Compound  Space group  Method  Real part of the relative permittivity at 633 nm  ε″(633 nm)
Cu6Au2Ge  P2/m, monoclinic  r²SCAN  -15  15
CoNiRh  Imm2  r²SCAN  -14  28
EuIn2  P6_3/mmc, hexagonal  r²SCAN  4.4  47
SrMg3Pd  P21/m  r²SCAN  -15  8.9
Sc3Ni2Ge4  C2/m, monoclinic  r²SCAN  3.4  19
Sr2AuZn4Al3  P-4m2, tetragonal  r²SCAN  -8.6  19
Mg2Ge  Pnma, orthorhombic  r²SCAN  23  30
Mg8InGa2  C2/m, monoclinic  r²SCAN  -24  36
GeP3  Pmm2  r²SCAN  11  24
CaEu2AsBr3  P4/mmm, tetragonal  r2SCAN+rVV10  5.7  2.2
Ta2Mn  Cmcm, orthorhombic  r²SCAN  5.2  34
La2Zn2N3  C2/m, monoclinic  r²SCAN  7.5  3.0
La2W2N5  P4/mmm, tetragonal  r²SCAN  5.7  9.6
ordered YIn0.5Al0.5  P4/mmm, tetragonal  r²SCAN  -4.3  28
Sc3Ni6Ge2  Im-3m  r²SCAN  -14  30
Sr2PdCuAs4  Amm2, orthorhombic  r²SCAN  -1.3  7.5